formula & symmetry & method & result & experiment \\
\hline
post-perovskite CaRhO3 & - & r²SCAN & theoretical density 5.72 g/cm³; ΔE vs. competing phases -24 meV atom⁻¹; cohesive energy Ec 5.13 eV per atom; electronic DOS g(EF) 0.30 per eV per atom & - \\
CaCu2In & R-3m & r²SCAN & theoretical density 5.58 g/cm³; ΔE vs. competing phases 100 meV atom⁻¹; cohesive energy Ec 3.27 eV per atom; electronic DOS g(EF) 0.38 per eV per atom & - \\
KZnSb5O12 & C2/m & r²SCAN & theoretical density 5.22 g/cm³; cohesive energy Ec 4.11 eV per atom & - \\
Co2PtS3 & P6_3/mcm & r2SCAN+rVV10 & theoretical density 7.90 g/cm³; ΔE vs. competing phases 267 meV atom⁻¹; cohesive energy Ec 4.46 eV per atom; electronic DOS g(EF) 0.50 per eV per atom & - \\
HgF2 & Fm-3m & r²SCAN & theoretical density 9.28 g/cm³; cohesive energy Ec 2.35 eV per atom & cohesive energy 2.25 eV per atom (heats of formation) \\
HfFeP & Pnma & r²SCAN & theoretical density 10.45 g/cm³; cohesive energy Ec 5.76 eV per atom; electronic DOS g(EF) 0.389 per eV per atom & - \\
Zr2CAs & P63/mmc & r²SCAN & theoretical density 6.78 g/cm³; ΔE vs. competing phases 29 meV atom⁻¹; cohesive energy Ec 6.60 eV per atom; electronic DOS g(EF) 0.52 per eV per atom & - \\
La2BrCl2 & C2/m & r2SCAN+rVV10 & theoretical density 4.34 g/cm³; cohesive energy Ec 4.63 eV per atom & - \\